DFT results

## α-GaN, Al at the Ga position
HSE results
r_min(Al–N), charge state q = 0: 1.90 angstrom
off-center distance of the Al dopant, charge state 0: 0.01 angstrom

## α-Si3N4 [P31c], interstitial Al atom
HSE results
remark: the guest may have taken a host atom's site
r_min(Al–N), charge state q = +1: 1.80 angstrom
r_min(Al–N), charge state q = 0: 1.81 angstrom
r_min(Al–N), charge state q = -1: 1.81 angstrom

## Si2CN4 [Aea2], interstitial Al
HSE results
r_min(Al–N), charge state q = +3: 1.93 angstrom
r_min(Al–N), charge state q = +1: 1.82 angstrom
r_min(Al–N), charge state q = 0: 1.92 angstrom
r_min(Al–N), charge state q = -1: 1.89 angstrom
r_min(Al–N), charge state q = -3: 1.95 angstrom
r_min(Al–N), charge state q = -4: 1.92 angstrom

## orthorhombic Ta3N5, interstitial Al atom
r²SCAN results
r_min(Al–N), charge state q = +3: 2.02 angstrom